{"formula": "gas-phase reaction TaCl5(thf) → TaCl5 + THF", "case": "thf: tetrahydrofuran", "xc": "r2SCAN-D4//PBE0-D3(BJ)", "remark": "not checked against measurements", "bond dissociation enthalpy (BDE) at 298 K [kJ/mol]": 96.7}
{"formula": "gas-phase reaction BMe2(NEtMe) → BMe(NEtMe) + Me", "xc": "ωB97M-V//PBE0-D3(BJ)", "remark": "not checked against measurements", "bond dissociation enthalpy (BDE) at 298 K [kJ/mol]": 434.1, "Gibbs free energy of reaction at 298 K and 1 bar [kJ/mol]": 383, "Gibbs free energy of reaction at 500 K and 1 bar [kJ/mol]": 348, "Gibbs free energy of reaction at 700 K and 1 bar [kJ/mol]": 313}
{"formula": "gas-phase reaction Sb(tBu)Cl2 → SbCl2 + tBu", "xc": "ωB97M-V//PBE0-D3(BJ)", "bond dissociation enthalpy (BDE) at 298 K [kJ/mol]": 218.4, "Gibbs free energy of reaction at 298 K and 1 bar [kJ/mol]": 159, "Gibbs free energy of reaction at 500 K and 1 bar [kJ/mol]": 119, "Gibbs free energy of reaction at 700 K and 1 bar [kJ/mol]": 79}
{"formula": "gas-phase reaction TiI(NMe2)3 → TiI(NMe2)2 + NMe2", "xc": "PBE0-D3(BJ)", "remark": "not checked against measurements", "bond dissociation enthalpy (BDE) at 298 K [kJ/mol]": 319.6, "reaction entropy at 298 K and 1 bar [J/(mol K)]": 215}
{"formula": "gas-phase reaction ZnCl(dmp) → ZnCl + dmp", "case": "dmp: 3-dimethylaminopropyl", "xc": "ωB97M(2)//PBE0-D3(BJ)", "remark": "not checked against measurements", "bond dissociation enthalpy (BDE) at 298 K [kJ/mol]": 361.0}
{"formula": "gas-phase reaction BiMe2 → BiMe + Me", "xc": "ωB97M-V//PBE0-D3(BJ)", "remark": "not checked against measurements", "bond dissociation enthalpy (BDE) at 298 K [kJ/mol]": 168.5, "Gibbs free energy of reaction at 298 K and 1 bar [kJ/mol]": 129, "Gibbs free energy of reaction at 500 K and 1 bar [kJ/mol]": 100, "Gibbs free energy of reaction at 700 K and 1 bar [kJ/mol]": 72}
{"formula": "gas-phase reaction Zr(OMe)4(PMe3) → Zr(OMe)4 + PMe3", "xc": "PBE0-D3(BJ)", "remark": "not checked against measurements", "bond dissociation enthalpy (BDE) at 298 K [kJ/mol]": 47.4, "reaction entropy at 298 K and 1 bar [J/(mol K)]": 139}
{"formula": "gas-phase reaction SeH(NHMe) → SeH + NHMe", "xc": "ωB97M(2)//PBE0-D3(BJ)", "remark": "not checked against measurements", "bond dissociation enthalpy (BDE) at 298 K [kJ/mol]": 225.9}